Computed values

| compound | space group | method | result |
|---|---|---|---|
| InWN3 | R-3 | DFT-r2SCAN | calculated E<sub>g</sub> (direct) 2.00 eV |
| FeO(OH)·H<sub>2</sub>O | Cmc2<sub>1</sub>, #36 | r2SCAN+U+rVV10 | calculated E<sub>g</sub> (direct) 2.33 eV |
| cesium acetylide | P-62m, #189 | DFT-HSE06 | calculated E<sub>g</sub> (direct) 4.16 eV |
| LaAl<sub>25</sub>O<sub>38</sub> | P-6m2, #187 | DFT-HSE06 | calculated E<sub>g</sub> (direct) 1.70 eV; density ρ 4.01 g/cm^3; decomposition energy (negative if stable) 82 meV per atom |
| Ca3MoO5 | C2/m | DFT-r2SCAN | calculated E<sub>g</sub> (direct) 0.61 eV |
| ZrSe<sub>2</sub>S | P2<sub>1</sub>/m, #11 | DFT-HSE06 | calculated E<sub>g</sub> (direct) 1.39 eV |
| Hf2N2S | P-3m1 | DFT-HSE06 | calculated E<sub>g</sub> (direct) 2.98 eV; density ρ 9.74 g/cm^3; decomposition energy (negative if stable) 17 meV per atom |
| Cd<sub>2</sub>OTe | I-42d, #122 | DFT-HSE06 | calculated E<sub>g</sub> (direct) 0.61 eV; calculated band gap in the presence of spin-orbit coupling 0.39 eV |